Relaxed structures from a DFT study of Ni on In's site at the In core of the 90° Shockley partial in InP (F-43m)

They can include metastable forms and reference structures, such as a clean host or a free molecule. Learned potentials proposed many of the starting structures, and made any amorphous part.

The defect in the dipole's cell (In287NiP288, charge +1, net moment 2 μB), relaxed in r2SCAN:
576
Lattice="20.4103 -20.5032 0.021 22.9027 20.5032 -0.0398 0 0 16.707" pbc="T T T"
P 11.417 -10.674 0.022
P 21.135 -7.265 0.004
P 28.304 -7.262 0.003
In 23.545 -6.402 0.001
In 30.703 -6.426 0.025
In 8.976 -6.348 0.014
P 30.783 -3.859 0.011
P 37.702 -3.925 -0.002
P 8.902 -3.779 0.015
P 23.687 -3.84 -0.002
In 3.988 -2.977 0.004
P 3.65 -0.426 -0.002
In 8.37 0.463 0.035
P 36.888 2.936 -0.01
P 7.957 2.999 -0.008
P 22.044 2.985 -0.013
In 17.337 3.89 -0.003
In 24.468 3.863 -0.014
P 17.418 6.433 0.007
P 24.589 6.419 -0.006
P 31.88 6.356 0.038
In 34.307 7.245 -0.008
In 19.815 7.277 -0.003
In 27.013 7.267 -0.001
P 12.65 9.802 -0.01
P 19.836 9.829 0.004
P 27.057 9.831 -0.007
In 15.045 10.633 0.033
In 22.234 10.693 -0.01
In 29.478 10.692 0.006
P 22.191 13.253 -0.016
P 29.462 13.261 -0.015
In 17.397 14.03 -0.004
In 24.598 14.108 -0.023
In 19.65 17.495 -0.035
In 31.863 3.777 0.112
P 15.01 13.181 0.089
In 14.588 0.618 0.168
In 33.188 -3.083 0.29
P 33.939 -0.611 0.903
In 11.922 0.633 1.628
P 36.015 -0.625 1.74
P 12.733 -3.722 1.923
In 12.666 -6.307 2.025
P 30.038 -0.495 2.008
In 25.356 0.444 1.99
In 40.887 0.45 2.021
P 11.409 3.091 2.029
In 6.758 3.913 2.039
In 9.068 7.28 2.022
In 23.242 17.516 2.043
P 22.895 20.066 2.01
P 17.644 -17.505 2.081
In 20.057 -16.65 2.082
P 19.923 -14.096 2.088
P 27.086 -14.051 2.066
In 15.033 -13.266 2.095
In 22.33 -13.244 2.084
P 15.035 -10.684 2.089
P 22.289 -10.686 2.087
P 29.452 -10.681 2.074
In 31.858 -9.89 2.091
In 10.213 -9.773 2.113
In 17.463 -9.824 2.093
In 24.688 -9.826 2.084
P 31.847 -7.353 2.094
P 17.51 -7.253 2.096
P 24.719 -7.269 2.087
P 10.231 -7.184 2.101
In 19.939 -6.406 2.092
In 27.117 -6.419 2.086
P 27.22 -3.861 2.078
P 5.244 -3.813 2.103
P 20.083 -3.842 2.094
In 36.52 -3.138 2.101
In 15.246 -2.96 2.062
In 22.511 -2.972 2.081
In 29.618 -3.037 2.094
In 7.665 -2.912 2.13
P 15.822 -0.45 2.129
P 22.904 -0.427 2.052
In 4.844 0.435 2.102
In 18.223 0.436 2.093
P 4.407 2.973 2.067
P 18.476 2.985 2.083
P 25.689 2.99 2.062
In 35.55 3.716 2.078
In 28.15 3.821 2.072
In 20.879 3.855 2.08
In 13.78 3.965 2.088
P 35.511 6.314 2.068
P 20.993 6.41 2.085
P 28.235 6.389 2.08
P 13.835 6.491 2.09
In 30.671 7.234 2.13
In 16.243 7.273 2.101
In 23.396 7.28 2.083
P 16.247 9.816 2.118
P 23.435 9.84 2.081
P 30.703 9.817 2.094
In 18.639 10.668 2.095
In 25.847 10.699 2.08
P 18.593 13.22 2.094
P 25.821 13.262 2.069
In 20.98 14.091 2.074
In 28.238 14.128 2.074
P 20.853 16.648 2.054
In 34.228 -6.534 2.224
P 7.312 -0.366 2.199
P 33.033 2.883 2.25
P 34.17 -3.996 2.412
In 32.346 0.416 2.648
P 12.343 -0.457 3.904
P 39.601 -0.429 4.047
In 28.809 0.426 4.04
In 37.111 0.429 3.989
P 13.856 -7.185 4.149
In 11.624 -2.929 4.093
P 3.574 -0.445 4.139
P 26.416 -0.437 4.134
In 1.164 0.433 4.133
P 14.923 2.989 4.141
P 36.864 2.972 4.146
P 7.871 3.113 4.146
In 39.306 3.841 4.126
In 10.248 3.973 4.14
P 10.254 6.505 4.124
P 24.451 16.651 4.137
In 19.652 17.531 4.131
P 21.238 -17.522 4.175
In 23.634 -16.66 4.176
P 16.283 -14.1 4.179
P 23.512 -14.107 4.176
In 18.707 -13.247 4.177
In 25.902 -13.245 4.174
P 11.42 -10.686 4.192
P 18.678 -10.684 4.178
P 25.856 -10.695 4.175
In 28.251 -9.867 4.164
In 13.833 -9.772 4.171
In 21.094 -9.832 4.178
P 21.134 -7.271 4.178
P 28.249 -7.326 4.174
In 30.66 -6.587 4.188
In 16.306 -6.37 4.184
In 23.542 -6.407 4.175
In 9.028 -6.255 4.193
P 30.64 -4.064 4.167
P 37.715 -3.896 4.202
P 16.418 -3.801 4.191
P 23.674 -3.847 4.171
P 9.06 -3.647 4.195
In 3.952 -2.991 4.178
In 18.886 -2.971 4.179
In 26.081 -2.987 4.165
P 19.303 -0.431 4.226
In 14.711 0.431 4.239
In 21.747 0.436 4.172
P 29.344 2.945 4.184
P 22.063 2.986 4.164
In 17.314 3.846 4.176
In 24.486 3.854 4.154
P 31.875 6.348 4.242
P 17.406 6.399 4.186
P 24.605 6.417 4.164
In 34.308 7.23 4.162
In 12.652 7.307 4.178
In 19.803 7.256 4.176
In 27.026 7.276 4.165
P 12.643 9.842 4.178
P 19.83 9.811 4.178
P 27.076 9.845 4.163
In 15.054 10.625 4.214
In 22.226 10.681 4.171
In 29.499 10.723 4.174
P 22.181 13.238 4.162
P 29.508 13.306 4.157
In 17.402 14.051 4.188
In 24.584 14.095 4.155
In 31.844 3.768 4.332
P 15.033 13.163 4.266
In 8.357 0.597 4.36
In 32.926 -3.12 4.49
P 32.245 -0.631 5.129
In 10.831 0.611 5.63
P 30.163 -0.63 5.949
P 36.136 -0.497 6.133
In 40.851 0.436 6.146
In 29.58 -3.125 6.241
P 11.434 3.047 6.174
In 28.111 3.85 6.246
In 13.816 3.879 6.24
P 13.835 6.43 6.244
In 9.057 7.302 6.22
P 25.804 13.239 6.241
In 20.98 14.099 6.247
In 28.217 14.097 6.238
P 20.846 16.659 6.224
In 23.236 17.526 6.223
P 22.892 20.08 6.191
P 17.617 -17.516 6.261
In 20.038 -16.662 6.268
P 19.912 -14.104 6.27
P 27.083 -14.063 6.276
In 22.322 -13.254 6.271
In 15.075 -13.218 6.269
P 22.282 -10.695 6.269
P 29.449 -10.661 6.261
P 15.049 -10.647 6.262
In 31.854 -9.862 6.29
In 10.214 -9.78 6.279
In 17.478 -9.811 6.266
In 24.682 -9.837 6.268
P 24.707 -7.281 6.267
P 31.847 -7.325 6.3
P 10.23 -7.192 6.276
P 17.52 -7.247 6.264
In 27.109 -6.452 6.268
In 19.946 -6.402 6.266
In 12.667 -6.315 6.266
P 5.206 -3.853 6.258
P 27.186 -3.897 6.264
P 20.086 -3.842 6.264
P 12.736 -3.729 6.273
In 22.513 -2.976 6.262
In 36.515 -3.045 6.275
In 7.615 -2.934 6.26
In 15.235 -2.922 6.305
P 6.995 -0.445 6.283
P 22.894 -0.431 6.274
In 4.632 0.422 6.279
In 18.094 0.435 6.323
In 25.315 0.457 6.251
P 4.382 2.978 6.252
P 18.474 2.977 6.265
P 25.666 3 6.257
In 20.881 3.842 6.255
In 35.646 3.842 6.277
In 6.746 3.894 6.257
P 20.994 6.401 6.261
P 28.222 6.41 6.263
P 35.56 6.402 6.252
In 16.231 7.258 6.276
In 23.398 7.267 6.253
In 30.656 7.257 6.306
P 16.244 9.805 6.3
P 23.432 9.826 6.256
P 30.697 9.831 6.269
In 18.638 10.655 6.267
In 25.843 10.679 6.252
P 18.6 13.207 6.266
In 34.24 -6.52 6.368
P 15.635 -0.383 6.447
P 33.222 2.94 6.43
P 34.196 -3.977 6.485
In 33.851 0.464 6.817
P 10.55 -0.459 7.957
In 29.108 0.435 8.192
In 37.377 0.404 8.169
P 13.878 -7.21 8.349
In 26.093 -2.962 8.345
In 11.269 -2.912 8.259
P 26.615 -0.431 8.261
P 39.77 -0.448 8.279
P 36.888 2.936 8.345
P 7.941 2.966 8.301
P 29.38 2.975 8.311
P 14.992 3.099 8.339
In 10.277 3.929 8.252
In 24.466 3.86 8.347
In 39.304 3.853 8.324
P 10.252 6.466 8.293
In 34.307 7.244 8.344
In 12.653 7.272 8.325
P 12.649 9.809 8.34
P 27.048 9.821 8.347
In 22.237 10.695 8.344
P 29.44 13.238 8.334
P 22.188 13.253 8.338
In 24.593 14.106 8.33
P 24.466 16.663 8.311
In 19.651 17.498 8.322
P 21.241 -17.523 8.36
In 23.64 -16.663 8.37
P 16.285 -14.091 8.361
P 23.524 -14.105 8.362
In 18.707 -13.239 8.36
In 25.91 -13.22 8.366
P 11.417 -10.675 8.373
P 18.676 -10.677 8.358
P 25.88 -10.667 8.359
In 13.837 -9.788 8.36
In 21.092 -9.825 8.357
In 28.28 -9.821 8.356
P 21.134 -7.263 8.357
P 28.304 -7.265 8.359
In 8.949 -6.38 8.365
In 16.323 -6.389 8.361
In 23.545 -6.401 8.356
In 30.703 -6.427 8.379
P 30.783 -3.86 8.364
P 37.703 -3.922 8.353
P 8.856 -3.825 8.358
P 16.457 -3.83 8.367
P 23.685 -3.838 8.351
In 3.974 -2.98 8.353
In 18.906 -2.985 8.363
P 3.594 -0.435 8.434
P 19.278 -0.442 8.396
In 1.154 0.427 8.363
In 8.184 0.391 8.354
In 21.702 0.438 8.355
P 22.043 2.984 8.355
In 17.365 3.904 8.355
P 17.436 6.445 8.36
P 24.586 6.415 8.351
P 31.88 6.355 8.391
In 19.828 7.285 8.351
In 27.009 7.26 8.355
P 19.842 9.835 8.358
In 15.045 10.639 8.387
In 29.469 10.674 8.36
P 15.011 13.186 8.443
In 17.399 14.033 8.35
In 31.862 3.776 8.464
In 33.189 -3.083 8.643
In 14.496 0.595 8.564
P 33.941 -0.612 9.254
In 11.963 0.643 9.737
P 36.015 -0.626 10.094
P 12.707 -3.658 10.331
In 25.361 0.443 10.348
P 11.42 3.088 10.332
P 17.642 -17.506 10.442
In 20.055 -16.65 10.449
P 19.921 -14.096 10.446
P 27.107 -14.101 10.437
In 15.031 -13.267 10.45
In 22.328 -13.244 10.446
P 15.035 -10.685 10.447
P 22.289 -10.686 10.442
P 29.454 -10.69 10.438
In 31.859 -9.893 10.445
In 17.463 -9.827 10.448
In 24.688 -9.825 10.445
P 31.846 -7.356 10.449
P 24.72 -7.269 10.441
P 10.232 -7.188 10.449
In 19.941 -6.409 10.448
In 27.119 -6.421 10.441
In 12.655 -6.259 10.406
P 27.222 -3.862 10.431
P 5.233 -3.819 10.449
In 22.513 -2.973 10.437
In 29.619 -3.038 10.448
In 15.24 -2.921 10.431
P 30.04 -0.496 10.359
P 22.913 -0.43 10.419
In 40.879 0.449 10.394
P 4.437 2.966 10.428
P 25.69 2.989 10.42
In 35.549 3.717 10.432
In 6.814 3.849 10.395
In 20.864 3.846 10.447
In 28.15 3.82 10.428
In 13.778 3.978 10.381
P 35.509 6.314 10.421
P 20.987 6.404 10.444
P 28.234 6.388 10.436
P 13.839 6.503 10.432
In 9.078 7.269 10.397
In 16.245 7.278 10.445
In 23.391 7.276 10.44
P 23.431 9.836 10.436
P 30.704 9.814 10.448
In 18.64 10.67 10.448
In 25.843 10.694 10.434
P 18.593 13.222 10.449
P 25.815 13.257 10.422
In 20.98 14.091 10.43
In 28.232 14.12 10.424
P 20.853 16.647 10.411
In 23.242 17.513 10.402
P 22.883 20.062 10.407
In 10.215 -9.775 10.465
P 17.514 -7.258 10.454
P 20.087 -3.847 10.454
In 36.52 -3.139 10.457
In 7.654 -2.929 10.479
In 4.874 0.428 10.502
In 18.138 0.425 10.51
P 18.461 2.974 10.454
In 30.671 7.232 10.484
P 16.249 9.821 10.47
In 34.228 -6.535 10.579
P 7.372 -0.375 10.635
P 15.722 -0.413 10.581
P 33.032 2.883 10.603
P 34.169 -3.996 10.766
In 32.348 0.415 10.999
P 11.735 -0.215 12.231
In 37.101 0.428 12.345
P 39.587 -0.434 12.408
In 28.817 0.427 12.393
P 21.262 -17.52 12.532
In 23.664 -16.663 12.533
P 16.28 -14.104 12.532
P 23.521 -14.111 12.532
In 25.916 -13.259 12.526
In 18.702 -13.248 12.531
P 11.419 -10.684 12.547
P 18.678 -10.688 12.531
P 25.861 -10.707 12.528
In 28.254 -9.871 12.525
In 13.829 -9.767 12.524
In 21.092 -9.834 12.531
P 21.138 -7.275 12.53
P 28.249 -7.33 12.53
P 13.855 -7.178 12.503
In 30.661 -6.59 12.543
In 16.308 -6.37 12.537
In 23.543 -6.407 12.527
In 9.019 -6.289 12.54
P 30.64 -4.066 12.521
P 16.417 -3.806 12.544
P 23.679 -3.85 12.523
P 9.026 -3.695 12.539
In 3.965 -2.996 12.534
In 18.884 -2.979 12.536
In 26.085 -2.987 12.517
In 11.513 -2.801 12.461
P 3.62 -0.448 12.537
P 26.427 -0.439 12.486
In 1.196 0.435 12.509
In 21.746 0.433 12.532
P 29.347 2.946 12.538
P 7.995 3.043 12.498
P 14.847 3.003 12.483
P 22.057 2.982 12.525
P 36.859 2.971 12.501
In 17.26 3.829 12.525
In 39.301 3.839 12.482
In 10.362 3.929 12.497
In 24.481 3.852 12.511
P 17.386 6.387 12.536
P 24.6 6.414 12.52
P 10.279 6.468 12.488
In 19.786 7.247 12.529
In 34.308 7.231 12.516
In 12.661 7.307 12.528
In 27.022 7.273 12.52
P 12.645 9.841 12.532
P 19.824 9.804 12.532
P 27.07 9.841 12.518
In 22.221 10.677 12.525
In 29.493 10.715 12.527
P 22.182 13.236 12.517
P 29.497 13.295 12.509
In 17.401 14.048 12.543
In 24.586 14.094 12.51
P 24.46 16.651 12.494
In 19.65 17.528 12.487
P 37.714 -3.899 12.558
P 19.305 -0.441 12.59
In 14.346 0.482 12.578
P 31.876 6.348 12.597
In 15.055 10.622 12.568
P 15.032 13.16 12.621
In 8.7 0.581 12.713
In 31.845 3.769 12.686
In 32.926 -3.121 12.844
P 32.246 -0.632 13.482
Ni 11.097 0.572 14.173
P 30.166 -0.63 14.303
P 36.129 -0.5 14.487
In 40.848 0.436 14.497
P 11.369 2.799 14.527
P 22.888 20.074 14.538
P 17.621 -17.515 14.612
In 20.043 -16.663 14.615
P 19.911 -14.105 14.621
P 27.11 -14.089 14.615
In 22.32 -13.254 14.619
In 15.073 -13.222 14.62
P 15.051 -10.653 14.607
P 22.281 -10.695 14.621
P 29.456 -10.677 14.616
In 31.856 -9.868 14.646
In 10.216 -9.778 14.637
In 17.479 -9.816 14.618
In 24.68 -9.834 14.612
P 17.526 -7.255 14.612
P 24.707 -7.279 14.618
P 10.23 -7.19 14.63
In 27.108 -6.45 14.62
In 19.951 -6.409 14.617
In 12.656 -6.286 14.601
P 20.094 -3.852 14.613
P 27.187 -3.896 14.617
P 5.232 -3.834 14.618
P 12.706 -3.692 14.581
In 29.581 -3.125 14.594
In 7.652 -2.952 14.613
In 22.518 -2.981 14.613
In 36.512 -3.047 14.629
In 15.207 -2.926 14.638
P 7.266 -0.411 14.617
P 22.916 -0.439 14.617
In 4.818 0.433 14.6
In 18.028 0.432 14.631
In 25.33 0.458 14.601
P 4.444 2.977 14.596
P 18.437 2.971 14.61
P 25.671 3.001 14.608
In 13.691 3.834 14.578
In 20.856 3.837 14.605
In 35.643 3.842 14.631
In 6.823 3.861 14.599
In 28.115 3.852 14.599
P 13.803 6.393 14.603
P 20.983 6.397 14.614
P 28.224 6.412 14.616
P 35.558 6.402 14.606
In 16.203 7.229 14.626
In 9.082 7.282 14.576
In 23.39 7.266 14.607
P 23.432 9.827 14.61
P 30.698 9.835 14.623
In 18.627 10.643 14.62
In 25.845 10.685 14.606
P 18.597 13.196 14.62
P 25.816 13.248 14.597
In 20.977 14.093 14.601
In 28.232 14.108 14.595
P 20.849 16.654 14.577
In 23.24 17.522 14.577
P 31.846 -7.329 14.655
In 34.239 -6.524 14.723
P 15.521 -0.369 14.701
In 30.658 7.26 14.661
P 16.233 9.782 14.654
P 34.194 -3.98 14.84
P 33.22 2.94 14.784
In 33.847 0.464 15.173
P 10.81 -0.293 16.259
In 29.111 0.435 16.546
In 37.372 0.404 16.519
In 11.31 -2.83 16.592
P 39.764 -0.451 16.626
P 26.619 -0.431 16.616
In 10.326 3.882 16.576
P 21.254 -17.523 16.699
In 23.653 -16.664 16.699
P 16.285 -14.091 16.712
P 23.526 -14.105 16.702
In 18.707 -13.239 16.711
In 25.909 -13.213 16.685
P 18.676 -10.677 16.711
P 25.88 -10.661 16.699
In 13.839 -9.795 16.701
In 21.092 -9.826 16.709
In 28.279 -9.817 16.7
P 13.882 -7.219 16.668
In 16.325 -6.392 16.699
P 16.456 -3.831 16.689
In 18.908 -2.989 16.701
In 26.094 -2.961 16.698
P 19.287 -0.445 16.676
In 1.192 0.429 16.674
In 21.712 0.438 16.677
P 29.382 2.976 16.665
P 14.926 3.126 16.693
In 39.304 3.853 16.673
P 10.265 6.429 16.652
In 12.651 7.266 16.686
P 24.478 16.668 16.665
